At the r²SCAN+rVV10 level, AlCl3 on fluorinated bixbyite Y2O3(111) (9.3 F/nm²) (coverage 0.52 per nm², intact) (remark: one of several forms of this termination) shows a shortest bond from adsorbate Cl to surface Y of 2.90 Å, a shortest bond from adsorbate Al to surface O of 1.75 Å and a largest change in Al-Cl bond length on adsorption of 0.110 Å.